Computed values

With PBEsol + transition-state theory with r2SCAN vibrations, we obtain for the W vacancy on Si-terminated C11b WSi2(101) (ideal cut, lowest-energy termination) (remark: the same calculation in r2SCAN missed its lab check on pure metals' adatoms; a lower path may exist; a lower form of the defect may exist; may depend on the cell's size; may not be converged with the cell's size; uses lower magnetic states in which it wasn't relaxed; this ideal face wouldn't be stable in equilibrium) a log10 D_defect (cm²/s) at 300 °C, ∥ [010] of -25.5, a decimal logarithm of the thickness-weighted surface mass diffusivity δD in cm³/s at 100 °C, [010] direction, in the stoichiometric crystal of -63.0, a decimal logarithm of the thickness-weighted surface mass diffusivity δD in cm³/s at 300 °C, [010] direction, in the stoichiometric crystal of -43.5 and a decimal logarithm of the thickness-weighted surface mass diffusivity δD in cm³/s at 400 °C, [010] direction, in the stoichiometric crystal of -38.1.